We ran transition-state theory on HSE06-D3(BJ)//r2SCAN+rVV10 with a CCSD(T) cluster correction on the reaction O-Si(OEt)3* + H → O-Si(OEt)2(OCHMe)* + H2 (hydrogen abstraction by a radical; following O-H* + Si(OEt)4 → O-Si(OEt)3* + EtOH; the grafted Si is bonded to one O of the surface) on α-cristobalite SiO2(101) with 4.9 single silanols per nm² (1.63 nm² cell) (remark: not checked against measurements) and found that its lg(r/s⁻¹) per vacant site for reaction from the gas phase at 100 °C and 1 Torr is 1.4, its lg(r/s⁻¹) per vacant site for reaction from the gas phase at 200 °C and 1 Torr is 2.4, its lg(r/s⁻¹) per vacant site for reaction from the gas phase at 300 °C and 1 Torr is 3.0 and its lg(r/s⁻¹) per vacant site for reaction from the gas phase at 400 °C and 1 Torr is 3.4. When the etch step (*Si)2(*SiH)SiBr + HF(g) → (*Si)2SiBrF + *SiH2 (HF breaking the Si-Si dimer bond) on Si(100)-2×1 with the dangling bond of every dimer atom saturated by one H (cell area 1.18 nm²) is calculated with transition-state theory on rev-vdW-DF2//r2SCAN+rVV10 (remark: r2SCAN+rVV10 missed its lab check on barriers), the log10 of the rate of passage through the TS in s⁻¹ per free site from the gas-phase reactant at 1 Torr and 25 °C is -17.5, the log10 of the rate of passage through the TS in s⁻¹ per free site from the gas-phase reactant at 1 Torr and 250 °C is -8.6, the log10 of the rate of passage through the TS in s⁻¹ per free site from the gas-phase reactant at 1 Torr and 600 °C is -3.8, the log base 10 of the per-second reaction rate constant of the adsorbed species at 25 °C is -12.8, the log base 10 of the per-second reaction rate constant of the adsorbed species at 250 °C is -2.0 and the log base 10 of the per-second reaction rate constant of the adsorbed species at 600 °C is 3.8. We ran transition-state theory on r2SCAN+rVV10 on the etch step Cl2(g) → Cl (held as an anion, near the surface but with no covalent bond to it) + Cl (on the site's own Ge and its neighbour Si), with the surface's Ge-Si (the named bond) parted (the first reaction of Cl2 near the Ge-Si dimer bond of (*Si)2(*SiCl)GeCl) on Si₀.₅Ge₀.₅(100) (2×1) reconstruction with one Cl on each atom of the dimers (starting geometry around one Si atom: Si-Cl bond of 2.04 Å, Si-Ge bonds of 2.38, 2.39 and 2.46 Å, in a cell of 1.22 nm²) (remark: this method missed its lab check on barriers; another bond may react more easily; one random arrangement of the alloy) and found that its lg(r/s⁻¹) per free surface site at 25 °C, starting from the gas at a pressure of 1 Torr is -3.9, its lg(r/s⁻¹) per free surface site at 250 °C, starting from the gas at a pressure of 1 Torr is -1.2, its lg(r/s⁻¹) per free surface site at 600 °C, starting from the gas at a pressure of 1 Torr is 0.4, its log10 of the kinetic constant in s⁻¹ for the adsorbed molecule passing over the barrier at 25 °C is 2.8 and its log10 of the kinetic constant in s⁻¹ for the adsorbed molecule passing over the barrier at 250 °C is 6.7. We ran transition-state theory on HSE06-D3(BJ)//r2SCAN+rVV10 on the reaction NH3(g) → NH2* + H* (dissociative adsorption) at two bonded surface atoms (bare Ge and bare Ge) on otherwise H-covered Ge(110) (1.36 nm² cell) (remark: r2SCAN+rVV10 missed its lab check on barriers) and found that its log rate (base 10, s⁻¹ per free site) with the gas at 1 Torr as the initial state, at 300 °C is -1.2, its log rate (base 10, s⁻¹ per free site) with the gas at 1 Torr as the initial state, at 400 °C is -0.7, its log rate (base 10, s⁻¹ per free site) with the gas at 1 Torr as the initial state, at 500 °C is -0.3, its log10[k(300 °C)/s⁻¹], starting from the adsorbed state is -0.2, its log10[k(400 °C)/s⁻¹], starting from the adsorbed state is 1.7 and its log10[k(500 °C)/s⁻¹], starting from the adsorbed state is 3.1. When the reaction AlCH3(g) + H* → AlH(CH3)* (insertion in a surface bond) at a surface Si atom on H-covered 4H-SiC(0001) (0.98 nm² supercell) is calculated with transition-state theory on HSE06-D3(BJ)//r2SCAN+rVV10 (remark: not checked against measurements), the log rate (base 10, s⁻¹ per free site) with the gas at 1 Torr as the initial state, at 1100 °C is 1.9, the log rate (base 10, s⁻¹ per free site) with the gas at 1 Torr as the initial state, at 1350 °C is 2.1, the log rate (base 10, s⁻¹ per free site) with the gas at 1 Torr as the initial state, at 1600 °C is 2.3 and the log10[k(1100 °C)/s⁻¹], starting from the adsorbed state is 9.5.